Simulation summary

Compound; Symmetry; System; Method; Remark; Result
A15 Mo3Si; -; Cu_Mo, substituted fraction x = 1/24; HSE12s; -; D(E) averaged from about 0.4 eV below to about 0.4 eV above EF 0.391 states/eV per atom
triclinic TiTa2Si4Ge2; P1, No. 1; -; DFT (r2SCAN); -; "D(E) averaged from about 0.4 eV below to about 0.4 eV above EF 0.261 states/eV per atom; mixing energy relative to TiTa2Ge6 and TiTa2Si6 in the C222 structure 18.36 meV per atom"
Cu10Sn3; P63/m; -; DFT (PBEsol); -; D(E) averaged from about 0.4 eV below to about 0.4 eV above EF 0.229 states/eV per atom
tetragonal BeAg2SnTe4; I-42m, No. 121; -; DFT-LDA; doubtful: the average over energy may be far from the value at the Fermi level itself, and can even change the other way; D(E) averaged from about 0.4 eV below to about 0.4 eV above EF 0.273 states/eV per atom
AlNbCN; P3m1; -; DFT (PBEsol); -; D(E) averaged from about 0.4 eV below to about 0.4 eV above EF 0.182 states/eV per atom
PtSeTe; C2/m; -; HSE06+D3(BJ); -; D(E) averaged from about 0.4 eV below to about 0.4 eV above EF 0.244 states/eV per atom
tetragonal ZrTi3Au4; P4mm, No. 99; -; hybrid DFT (HSE06); -; D(E) averaged from about 0.4 eV below to about 0.4 eV above EF 0.410 states/eV per atom
orthorhombic PtCu; Pmc21, No. 26; -; DFT (r2SCAN); -; D(E) averaged from about 0.4 eV below to about 0.4 eV above EF 0.653 states/eV per atom
MgTiPd; P4/nmm; -; DFT (PBEsol); -; D(E) averaged from about 0.4 eV below to about 0.4 eV above EF 0.607 states/eV per atom
hexagonal Ti3Se4; P63/m, No. 176; Al_Ti, substituted fraction x = 1/12; DFT (PBEsol); -; D(E) averaged from about 0.4 eV below to about 0.4 eV above EF 0.593 states/eV per atom
MnAl2; Fddd; neutral Mn vacancy, 24-atom cell; DFT (r2SCAN); -; "D(E) averaged from about 0.4 eV below to about 0.4 eV above EF 0.584 states/eV per atom; spin polarisation near the Fermi level -37.37 %; net spin magnetisation per cell 15.65 μ_B; highest spin moment of any atom 3.040 μ_B"
hexagonal ZrPdAg; P63/mmc, No. 194; neutral Pd_Zr, 36-atom simulation cell; DFT (r2SCAN); -; D(E) averaged from about 0.4 eV below to about 0.4 eV above EF 0.657 states/eV per atom